First-principles data

Q: What does DFT (r2SCAN) give for Ni2CoAl3 in P4/mmm?
A: The calculated band gap is 0.00 eV.

Task: estimate the DFT-PBEsol result for LaInCu2Te4 in P2/m (on the lattice of YInCu2Te4).
Answer: reflectance at 589 nm 42.81 %, refractive index at 589 nm 4.188, extinction coefficient at 589 nm 1.542, refractive index at 193 nm 1.416 and extinction coefficient at 193 nm 2.007